At the rev-vdW-DF2 on r2SCAN+rVV10 geometries level, the reaction Si-O + H2O → Si-OH + H-O of one molecule with one Si-O bond in glassy CaMgSi2O6 (attack at Si 5-fold coordinated by O, leaving O linked to 2 Si and 1 Mg at 93° and 138° to the reacting bond, one 1.91 Å bond chosen for low product energy) (remark: the same calculation in r2SCAN+rVV10 missed its lab check on reaction energies; a learned potential made the glass; other bonds change too; the search is unsure in glasses with a metal) shows a reaction energy (from the free gas and the empty glass, negative if favourable) of -0.82 eV.

According to HSE06-D3(BJ)//r2SCAN+rVV10, the reaction SiH4(g) → SiH3* + H* (dissociative adsorption) at facing atoms of two dimer rows (bare Si and bare Si) on clean Si(001)-(2×1) surface (2.36 nm² slab cell) (remark: not checked against measurements; a state with two lone dangling bonds may have a lower, spin-polarized form) has a reaction energy (from the separated reactants to the product) of -2.06 eV.

According to rev-vdW-DF2, SiI* dissociation to I* and Si* on NiSi(111) with mixed Ni/Si termination (remark: not checked against measurements) has a reaction energy (each species adsorbed separately) of -0.36 eV.

At the rev-vdW-DF2 level, the reaction TiCp2* + H* → Ti(Cp)* + CpH* on Al-terminated Al3Ti(110) (remark: this method puts whole depositions too far uphill; a bond is so stretched that an adsorbate may be little more than its pieces) shows a reaction energy (each species adsorbed separately) of -0.30 eV.

At the RPBE//rev-vdW-DF2 level, the reaction CH2OH* → HCHO* + H* on Ru/Si-terminated CsCl-type RuSi(110) (remark: not checked against measurements) shows a reaction energy (each species adsorbed separately) of -0.18 eV.

According to r2SCAN+rVV10//rev-vdW-DF2, the reaction CoCl2* + B* → CoCl* + BCl* on Co(0001) (remark: this method puts whole depositions too far uphill) has a reaction energy (each species adsorbed separately) of -0.35 eV.

According to r2SCAN+rVV10, the reaction [C4H9O3P]H* + HfCp(NMe2)3 → [C4H9O3P]Hf(C5H5)(NMe2)2* + HNMe2 (HfCp(NMe2)3 = (cyclopentadienyl)tris(dimethylamido)hafnium) at a full inhibitor layer of butylphosphonic acid (bound by BuPO3H2 + OH* → PC4H10O3* + H2O; 3.3 per nm²), less one molecule per cell, on a-HfO2 (6.7 OH/nm²) (lateral cell area: 1.19 nm²) (remark: not checked against measurements; one patch of a glass that a learned potential made) has a reaction energy (from the separated reactants to the adsorbed products) of -1.31 eV and a reaction energy (from the separated reactants to the separated products) of -1.15 eV.

According to rev-vdW-DF2, cyclo[CH2CH2CH2CH2CH2CH2]* → cyclo[CH2CH2CH2CH2CH2CH]* + H* on Mo(110) (remark: not checked against measurements) has a reaction energy (each species adsorbed separately) of -0.35 eV.

According to r2SCAN+rVV10, the reaction O-H* + MoCl5 → O-MoCl4* + HCl at a full inhibitor layer of 3-hexyne (bound by hexyne + H* → C6H11*; 2.7 per nm²) on native oxide of molybdenum, modeled as amorphous MoO3 with 4.1 OH per nm² (lateral cell area: 1.46 nm²) (remark: not checked against measurements; one patch of a glass that a learned potential made; the separated products may be too high) has a reaction energy (from the separated reactants to the separated products) of 0.27 eV.

According to r2SCAN+rVV10//rev-vdW-DF2, CH3OH* dissociation to CH2OH* + H* on Si-terminated IrSi(011) (cell axes ordered b < a < c) (remark: not checked against measurements) has a reaction energy (each species adsorbed separately) of 0.08 eV.

According to r2SCAN+rVV10//rev-vdW-DF2, MoF3* dissociation to MoF2* + F* over the hexagonal MoSi2(10-11) surface with Si termination (remark: this method puts whole depositions too far uphill; the surface itself rearranges; a bond is so stretched that an adsorbate may be little more than its pieces) has a reaction energy (each species adsorbed separately) of -0.37 eV.

At the optB88-vdW//rev-vdW-DF2 level, the surface reaction COOH* → CO2* + H* on the Al-terminated γ-TiAl(110) surface (remark: not checked against measurements) shows a reaction energy (each species adsorbed separately) of -1.09 eV.

According to rev-vdW-DF2 on r2SCAN+rVV10 geometries, the reaction Sn-O + HF → Sn-F + H-O of one molecule with one Sn-O bond in glassy SnO2 (scission of a representative 2.02 Å bond, with 6 O around the attacked tin and 3 Sn around the leaving oxygen, whose other bonds lie 123° and 139° from it) (remark: the same calculation in r2SCAN+rVV10 missed its lab check on reaction energies; a learned potential made the glass; other bonds change too; the search is unsure in glasses with a metal; the molecule splits at another bond first; the attacked bond doesn't fully break) has a reaction energy (from the free gas and the empty glass, negative if favourable) of 0.47 eV.

At the ωB97M-V//r2SCAN+rVV10 level, the reaction O-Hf(NEt2)3* + H → O-Hf(NEt2)2(NEtCHMe)* + H2 (hydrogen abstraction by a radical; following O-H* + Hf(NEt2)4 → O-Hf(NEt2)3* + HNEt2; the grafted Hf is bonded to one O and one OH of the surface) on α-cristobalite SiO2(101) with 4.9 single silanols per nm² (1.63 nm² cell) (remark: not checked against measurements) shows a reaction energy (from the separated reactants to the separated products) of -0.61 eV, a reaction energy (from the separated reactants to the adsorbed products, before desorption) of -0.67 eV and a desorption energy of the gaseous product of 0.06 eV.

According to rev-vdW-DF2//r2SCAN+rVV10, the reaction Ru(dmbd)(CO)3 → Ru(dmbd)(CO)2* + CO* (Ru(dmbd)(CO)3 = tricarbonyl(2,3-dimethylbutadiene)ruthenium) at a full inhibitor layer of ethanol (bound by EtOH → C2H5O* + ½ H2; 5.7 per nm²), less one molecule per cell, on clean ruthenium (0001) surface (lateral cell area: 1.57 nm²) (remark: not checked against measurements; the inhibitors move aside, over an unknown barrier) has a reaction energy (from the separated reactants to the adsorbed products) of -1.55 eV.

At the PBE0-D3(BJ) on r2SCAN+rVV10 geometries level, the reaction Al-O + H2O → Al-OH + H-O of one molecule with one Al-O bond in glassy MgAl2O4 (minimum encountered when sampling such bonds) (remark: the same calculation in r2SCAN+rVV10 missed its lab check on reaction energies; a learned potential made the glass; the search is unsure in glasses with a metal; the attacked bond doesn't fully break; includes a lasting rearrangement of the glass) shows a reaction energy (from the free gas and the empty glass, negative if favourable) of -1.25 eV.

At the r2SCAN+rVV10//rev-vdW-DF2 level, dissociation of adsorbed CHNH2 into CHNH* and H* on Si-terminated TaSi2(10-12) (remark: not checked against measurements; the surface itself rearranges) shows a reaction energy (each species adsorbed separately) of -0.36 eV.

According to RPBE//rev-vdW-DF2, the reaction cyclo[CH2CH2CH2CH2CH]* → cyclo[CH2CH2CH2CHCH]* + H* on Si-terminated TiSi(210) (axes b < c < a) (remark: not checked against measurements) has a reaction energy (each species adsorbed separately) of 0.20 eV.

According to optB88-vdW//rev-vdW-DF2, the decomposition of chemisorbed or physisorbed CH3CH2CHC to surface-bound CH3CHCHC and H on Al/Ni-terminated NiAl(110) (remark: not checked against measurements) has a reaction energy (each species adsorbed separately) of 0.44 eV.

According to rev-vdW-DF2//r2SCAN+rVV10, the reaction O-H* + SiMe2(NMe2)2 → O-SiMe2(NMe2)* + HNMe2 (SiMe2(NMe2)2 = bis(dimethylamino)dimethylsilane) on β-Si3N4(0001) with 6.0 OH and 6.0 NH per nm² (1.50 nm² cell) (remark: not checked against measurements; the slab has a lower form) has a reaction energy (from the separated reactants to the adsorbed products) of -1.86 eV, a reaction energy (from the separated reactants to the separated products) of -1.01 eV and a desorption energy of the gaseous product of 0.86 eV.

According to rev-vdW-DF2, breakdown of Rh(C2H4)Cl2 already adsorbed on rhodium (111) into RhCl2* and C2H4* (remark: this method puts whole depositions too far uphill) has a reaction energy (each species adsorbed separately) of -0.03 eV.

At the r2SCAN+rVV10 level, the reaction Si-N + CH3OH → Si-OCH3 + H-N of one molecule with one Si-N bond in hydrogenated amorphous silicon carbonitride (SiCN:H) with 39% H (modelled as Si36N22C28H54) (at one 1.77 Å bond picked as typical, with the attacked Si bonded to 1 N and 3 C, and the leaving N to 3 Si at angles of 113° and 119° to the bond) (remark: this method missed its lab check on reaction energies; the glass is a bond-switching model) shows a reaction energy (from the free gas and the empty glass, negative if favourable) of 0.44 eV.

According to rev-vdW-DF2, the reaction acac* + O* → CH3C(O)CHC(CH2)O* + OH* on Pt(111) (acac: acetylacetonate) (remark: not checked against measurements) has a reaction energy (each species adsorbed separately) of -0.23 eV.

According to r2SCAN+rVV10//rev-vdW-DF2, CH3N(CH)CH2(ads) → CH3NCH2(ads) + CH(ads) on mixed-terminated (Al/Rh) RhAl(110) (remark: not checked against measurements) has a reaction energy (each species adsorbed separately) of 0.39 eV.

According to rev-vdW-DF2, the reaction cyclo[CH(SiCl3)CHCHCHCH]* → cyclo[CH(SiCl2)CHCHCHCH]* + Cl* on Si-terminated NbSi2(10-12) (remark: not checked against measurements) has a reaction energy (each species adsorbed separately) of -0.95 eV.

At the rev-vdW-DF2//r2SCAN+rVV10 level, the reaction Mo(cht)(CO)3 → Mo(cht)(CO)2* + CO (Mo(cht)(CO)3 = tricarbonyl(cycloheptatriene)molybdenum) on AlN(0001) with 3/4 ML NH2 and 1/4 ML NH3 on the top-layer Al atoms (lateral cell area: 1.00 nm²) (remark: not checked against measurements; the polar slab has an unscreened field) shows a reaction energy (from the separated reactants to the adsorbed products) of 0.77 eV, a reaction energy (from the separated reactants to the separated products) of 0.96 eV and a desorption energy of the gaseous product of 0.19 eV.

At the HSE06-D3(BJ)//r2SCAN+rVV10 level, the reaction SiH2* → SiH* + H* (decomposition of an adsorbed fragment; the group's H moves to a surface Si atom that is two bonds from its site) bridging the two atoms of one dimer (Si and Si) on otherwise clean Si(001)-2×1, with one P atom in the nearest like top site that isn't bonded to the site (2.36 nm² cell) (remark: not checked against measurements) shows a reaction energy of -0.06 eV.

At the r2SCAN+rVV10//rev-vdW-DF2 level, the reaction Si2H6* + Br* → SiH3SiH2* + HBr* on Si-terminated C54-TiSi2(111) precovered with 8.8 Br per nm² (simulation cell of 1.36 nm² in the surface plane) (remark: not checked against measurements; the surface itself rearranges; an adsorbed state may be short-lived; the layer rearranges into a higher form than its reference, and a lower one may exist; the layer has a lower arrangement that the search missed; the search may have missed a lower arrangement of the layer; may include a further rebuilding of the surface; the layer is metastable) shows a reaction energy (each species adsorbed separately) of 1.40 eV.

According to rev-vdW-DF2, the reaction Al(C2H5)(EtCp)* → Al(C2H5)* + (EtCp)* on Al-terminated RuAl(100) (remark: this method puts whole depositions too far uphill) has a reaction energy (each species adsorbed separately) of 0.29 eV.

At the rev-vdW-DF2//r2SCAN+rVV10 level, the reaction Si2Cl6 → Si2Cl6* (between the inhibitors) at a full inhibitor layer of (dimethylamino)trimethylsilane (bound by SiMe3(NMe2) → SiC5H14N* + ½ H2; 2.0 per nm²) on clean tungsten (110) surface (lateral cell area: 1.48 nm²) (remark: not checked against measurements; other bonds change too; the inhibitors move aside, over an unknown barrier) shows a reaction energy (from the separated reactants to the adsorbed products) of -1.65 eV.

According to r2SCAN+rVV10, the etch step *CuI + *I → CuI2(g) (the Cu is an adatom, and takes I from the terrace) on Cu(100) with its terrace covered by 3.9 I per nm² (lateral cell area of 1.01 nm²) (remark: not checked against measurements) has a reaction energy (to the adsorbed products, before desorption) of -0.01 eV and a reaction energy (to the adsorbed product in its lowest form found) of -0.36 eV.

At the rev-vdW-DF2 level, adsorbed NH3 + adsorbed F → adsorbed NH2 + adsorbed HF on Si-terminated NiSi2(111) (remark: not checked against measurements) shows a reaction energy (each species adsorbed separately) of 1.34 eV.